DFT results

With r2SCAN, we obtain for amorphous Hf0.62Al0.32Nb0.06O1.87 (remark: a learned potential made the glass) a static dielectric constant of 16.1.
Calculations on amorphous Ge39Te61 with r2SCAN with HSE06's shift (remark: a learned potential made the glass; this method failed a lab check: Tauc gap, between like materials) yield a computed Tauc gap of 0.399 eV.
With r2SCAN, we obtain for amorphous Ga0.18Ge0.25As0.27Se0.3 (remark: a learned potential made the glass) a static dielectric constant of 16.7.
With r2SCAN with HSE06's shift, we obtain for amorphous Ga0.23La0.22Te0.55O1.78 (remark: a learned potential made the glass) a computed Tauc gap of 3.76 eV and a refractive index at 633 nm of 2.042.
With r2SCAN, we obtain for amorphous Ga52Zn48 oxide (remark: a learned potential made the glass) a static dielectric constant of 11.9.
With r2SCAN with HSE06's shift, we obtain for amorphous Y0.64Nb0.36O1.86 (remark: a learned potential made the glass) a computed Tauc gap of 4.62 eV and a refractive index at 633 nm of 2.083.
Calculations on amorphous Co0.56B0.27P0.17 with r2SCAN (remark: a learned potential made the glass) yield a density of 7.172 g/cm³, a mean coordination of 10.5, a mean bond length of 2.315 Å and a formation energy of -0.121 eV/atom.
Calculations on amorphous Si0.46Sr0.31Al0.23O1.58 with r2SCAN (remark: a learned potential made the glass) yield a formation energy of -3.124 eV/atom.
With r2SCAN, we obtain for amorphous Al48Sc29Si23 oxide (remark: a learned potential made the glass) a computed gap with tail states of 4.49 eV.
Calculations on amorphous La70Al15Zr10Hf5 oxide with r2SCAN with HSE06's shift (remark: a learned potential made the glass) yield a computed Tauc gap of 5.24 eV and a refractive index at 633 nm of 2.039.
Calculations on amorphous Sb0.17Te0.2Se0.63 with r2SCAN+rVV10 (remark: a learned potential made the glass) yield a density of 5.102 g/cm³, a Young's modulus of 17.6 GPa, a mean bond length of 2.594 Å and a formation energy of -0.0133 eV/atom.
With r2SCAN+rVV10, we obtain for amorphous Zr48Al29Ta23 oxide (remark: a learned potential made the glass) a density of 5.739 g/cm³, a Young's modulus of 131 GPa, a mean coordination of the cations of 5.86, a mean bond length of 2.029 Å and a formation energy of -3.38 eV/atom.
With r2SCAN, we obtain for amorphous Al0.43Si0.31La0.26O1.66 (remark: a learned potential made the glass) a static dielectric constant of 11.4.
Calculations on amorphous Ti0.59W0.27Nb0.14O2.34 with r2SCAN (remark: a learned potential made the glass) yield a static dielectric constant of 20.6.
Calculations on amorphous Al57Mg33La10 oxide with r2SCAN+rVV10 (remark: a learned potential made the glass) yield a density of 3.563 g/cm³, a Young's modulus of 124 GPa, a mean coordination of the cations of 4.79, a mean bond length of 1.980 Å and a formation energy of -3.20 eV/atom.
With r2SCAN with HSE06's shift, we obtain for amorphous As30Si30Se40 (remark: a learned potential made the glass; this method failed a lab check: Tauc gap, between like materials) a computed Tauc gap of 1.92 eV.
Calculations on amorphous Ge0.37Te0.567Se0.063 with a learned potential yield a density of 5.238 g/cm³, a number density of 30.27 atoms/nm³ and a mean coordination of 2.859.
Calculations on amorphous As20In8Se46Te26 with r2SCAN+rVV10 (remark: a learned potential made the glass) yield a density of 5.034 g/cm³, a Young's modulus of 18.7 GPa, a mean coordination of 2.58, a mean bond length of 2.589 Å and a formation energy of -0.0845 eV/atom.
With r2SCAN+rVV10, we obtain for amorphous Y0.74Zr0.26O1.63 (remark: a learned potential made the glass) a density of 5.207 g/cm³, a Young's modulus of 118 GPa, a mean coordination of the cations of 6.24, a mean bond length of 2.248 Å and a formation energy of -3.79 eV/atom.
Calculations on amorphous aluminum silicon hafnium oxynitride (Si/(Al+Si+Hf) = 0.34, Hf/(Al+Si+Hf) = 0.29, N/(N+O) = 0.46) with r2SCAN+rVV10 (remark: a learned potential made the glass) yield a density of 5.453 g/cm³, a Young's modulus of 176 GPa, a mean coordination of the cations of 4.74, a mean bond length of 1.916 Å and a formation energy of -2.35 eV/atom.
Calculations on amorphous Ge0.18Si0.11As0.27Se0.44 with HSE06 (remark: a learned potential made the glass) yield a computed gap without tail states of 2.03 eV.
Calculations on amorphous As48Se40Te12 with r2SCAN+rVV10 (remark: a learned potential made the glass) yield a density of 4.675 g/cm³, a Young's modulus of 16.4 GPa, a mean coordination of 2.49, a mean bond length of 2.482 Å and a formation energy of 0.0201 eV/atom.
With r2SCAN+rVV10, we obtain for amorphous Ge0.39Sb0.12Se0.27S0.22 (remark: a learned potential made the glass) a density of 4.495 g/cm³, a Young's modulus of 30.7 GPa, a mean coordination of 2.92, a mean bond length of 2.468 Å and a formation energy of -0.140 eV/atom.
With r2SCAN, we obtain for amorphous Sn0.74Si0.11W0.08In0.07O2.04 (remark: a learned potential made the glass) a static dielectric constant of 13.1.
Calculations on amorphous Co-B-P-Ti (20 at.% B, 10 at.% P and 10 at.% Ti, balance Co) with r2SCAN (remark: a learned potential made the glass) yield a density of 7.404 g/cm³, a mean coordination of 11.8, a mean bond length of 2.426 Å and a formation energy of -0.215 eV/atom.
Calculations on amorphous As0.21Sb0.32Te0.47 with r2SCAN with HSE06's shift (remark: a learned potential made the glass; this method failed a lab check: Tauc gap, between like materials) yield a computed Tauc gap of 0.646 eV.
With r2SCAN with HSE06's shift, we obtain for amorphous Si0.68B0.21Sr0.11O1.78 (remark: a learned potential made the glass) a computed Tauc gap of 7.18 eV and a refractive index at 633 nm of 1.522.
Calculations on amorphous Ge0.22Si0.2Sb0.28Te0.3 with r2SCAN+rVV10 (remark: a learned potential made the glass) yield a density of 5.206 g/cm³, a Young's modulus of 37.5 GPa, a mean coordination of 3.17, a mean bond length of 2.641 Å and a formation energy of 0.104 eV/atom.
With r2SCAN+rVV10, we obtain for amorphous In0.2Ge0.27Sb0.23Se0.3 (remark: a learned potential made the glass) a density of 5.603 g/cm³, a Young's modulus of 37.6 GPa, a mean coordination of 3.48, a mean bond length of 2.697 Å and a formation energy of -0.140 eV/atom.
With r2SCAN+rVV10, we obtain for amorphous silicon boron oxynitride (B/(Si+B) = 0.14, N/(N+O) = 0.85) (remark: a learned potential made the glass) a density of 2.903 g/cm³, a Young's modulus of 218 GPa, a mean coordination of the cations of 3.88, a mean bond length of 1.700 Å and a formation energy of -1.26 eV/atom.
With r2SCAN+rVV10, we obtain for amorphous Si27Te37Se26S10 (remark: a learned potential made the glass) a density of 3.872 g/cm³, a Young's modulus of 13.2 GPa, a mean coordination of 2.57, a mean bond length of 2.413 Å and a formation energy of -0.225 eV/atom.
Calculations on amorphous La0.54Al0.26Si0.2O1.6 with HSE06 (remark: a learned potential made the glass) yield a computed gap with tail states of 5.34 eV.